With r2SCAN-D4//PBE0-D3(BJ), we obtain for the gas-phase reaction Lu(OtBu)3 → Lu(OH)(OtBu)2 + Me2C=CH2 (remark: not checked against measurements) a H_TS − H_reactants at 298 K, single step of 249.8 kJ mol⁻¹.